PBEsol gives Y3Au2Al (P4/mmm) a volume of 22.6 Å3/atom. r2SCAN predicts that the (110) surface of NiAu4Zn3 (P4/mmm) (6.6 Å film) has a surface formation energy of 0.98 J m⁻². HISS+SOC predicts that an In atom occupying a Tl lattice site (In_Tl) in Li2AgTlCl6 (R3) (1 in 4) has a calculated ε(lowest unoccupied) − ε(highest occupied) of 3.383 eV. SCAN+rVV10 predicts that the (110) surface of Au4Al3 (I4/mmm) (12.2 Å film) has a vacuum work function of 4.90 eV. PBEsol predicts that the (110) surface of ScZrRuCo (P4mm) (4.5 Å film) (remark: doubtful) has a largest local magnetic moment (spin contribution) of 0.000 Bohr magnetons. r2SCAN+SOC predicts that a neutral Hf monovacancy (V_Hf) (site 1 of 5) in Hf12Al3Sn (P4/mmm) (32-atom cell, from the pure elements) (remark: doubtful: it includes the strain energy of another functional's geometry) has an E_form of 2.15 eV. r2SCAN predicts that the (100) surface of FrK2CrO4 (I-42m) (9.6 Å film) has a largest local magnetic moment (spin contribution) of 0.934 Bohr magnetons. HSE06 gives the (11-20) surface of GaAlAsSb (R3m) (4.2 Å film) a calculated E_gap of 2.16 eV. HSE12s gives the (001) surface of NiCu3 (Pmmn) (17.2 Å film) a near-Fermi-level density of states (DOS, window half-width ≈ 0.2 eV) of 0.262 states/eV per atom. r2SCAN gives Re substituting for Ru (next to 5 As and 1 P) in Ru2As3P (Pm) (1 in 8) a net spin magnetisation per cell of 1 Bohr magnetons and a largest local magnetic moment (spin contribution) of 0.561 Bohr magnetons. PBEsol predicts that a (100) film of SrCu2As2 (about 11 Å thick (on the ordered crystal's own axes)) has a near-Fermi-level density of states (DOS, window half-width ≈ 0.2 eV) of 0.325 states/eV per atom. PET-OMat-S (machine-learned potential) gives NaFeH3 (P63/mmc) a bulk modulus B of 33 GPa. PBEsol gives CaPdSeO6 (P312) (remark: doubtful) a hole effective mass (harmonic mean over directions) of 5.418 m_0. HSE06 predicts that a neutral S vacancy (site 6 of 6) in CdHg3Zn2S6 (P3m1) (36-atom cell) has an average outward relaxation of the first-neighbor shell around the defect of 0.019 Å and a maximum host-atom displacement Δr_max of 1.442 Å. vdW-DF2 gives a Na atom occupying a Sr lattice site (Na_Sr) in Sr2Pt3Sn (R-3m) (1 in 8) a near-Fermi-level density of states (DOS, window half-width ≈ 0.4 eV) of 0.418 states/eV per atom. r2SCAN predicts that CaMnRuGe2 (I-4m2) (remark: doubtful: it includes the strain energy of another functional's geometry) has a heat of formation of -0.53 eV atom⁻¹.